Calculated properties

At the PBE0-D3(BJ) level, the gas-phase reaction BiMe2(OSiMe3) → BiMe2 + OSiMe3 shows a Bi-O distance to the leaving ligand in the reactant of 2.076 Å, a total Wiberg-Mayer bond order to the leaving ligand of 0.70, a relaxed force constant of the bond that breaks of 254 N/m, a Bader charge on the leaving ligand in the reactant of -0.64 e and an electronic dissociation energy to unrelaxed fragments of 333 kJ/mol.
According to PBE0-D3(BJ), the gas-phase reaction Bi(OEt)3 → Bi(OEt)2 + OEt has a Bi-O distance to the leaving ligand in the reactant of 2.058 Å, a total Wiberg-Mayer bond order to the leaving ligand of 0.72, a relaxed force constant of the bond that breaks of 264 N/m, a Bader charge on the leaving ligand in the reactant of -0.61 e and an electronic dissociation energy to unrelaxed fragments of 299 kJ/mol.